Simulation summary

formula	space group	theory	r2SCAN gap with the coupling [eV]
Bi1 Cl2 Zr1	P$\bar{1}$, No. 2	r²SCAN with spin–orbit coupling	0.50
Li1 Na2 S4 Ta1	P$\bar{4}$2m, No. 111	r²SCAN with spin–orbit coupling	3.48
C4H5N9Zn	P21/c	r²SCAN with spin–orbit coupling	4.33
Ag2Zr(BO3)2	C2/m	r²SCAN with spin–orbit coupling	1.77